| compound | case | functional | remark | result |
|---|---|---|---|---|
| the aqueous cleavage of the Ge-Si bond of GeH-Si at a corner of a ten-atom cage cut from silicon and capped with H, as on a (111) face, with Si elsewhere (a cluster model of SiGe) by HF | 3 further explicit waters, etchant at 1 mol/L, direct path with no adduct | r2SCAN-D4/SMD//B3LYP-D4 | this method missed its lab check | free energy of the pre-reaction complex with respect to the isolated reactants at 25 °C 29.3 kJ mol⁻¹; ΔG(separated reactants → TS, 25 °C) for concerted Ge–F formation, Ge–Si cleavage and H transfer 184.9 kJ mol⁻¹; free energy of the product complex with respect to the isolated reactants at 25 °C 48.7 kJ mol⁻¹ |
| a shorted capacitor of polar (Pca21) Hf0.5Zr0.5O2 (001) between W(110) electrodes | 8 cation planes thick, ordered alloy, bcc W strained to fit the film, abrupt single-domain model, polarization counted from cubic fluorite, with 1/2 O removed and 1/2 N added for each outermost cation at its top interface, polarized toward the top interface | TASK on r2SCAN+rVV10 geometries | not checked against measurements | out-of-plane electric field in the film (negative when opposite to the polarization) -1.7 MV/cm |